DFT results

Compound, Space group, Functional, Remark, E_form [eV atom⁻¹]
Sn2Ni3CuSb, Cm, SevenNet-l3i5 (machine-learned potential), -, -0.16
Bi2Sr2O4BrCl, Pm, LAK, doubtful: it includes the strain energy of another functional's geometry, -2.24
AlV3Zr2, R-3m, SCAN+rVV10, -, -0.12
AlGaMgSe2TeS, P1, DFT (PBEsol), -, -0.80
PtNa4O4, I4/m, r2SCAN+rVV10, -, -1.30
CuMnBa4Si6, Fmm2, HSE06 hybrid DFT, not the ground state, -0.41
Li2RbCsBr4, Imm2, PET-OMAD-S (machine-learned potential), -, -1.76
NiCu8, I4/mmm, HSE06 hybrid DFT, doubtful: it includes the strain energy of another functional's geometry, 0.03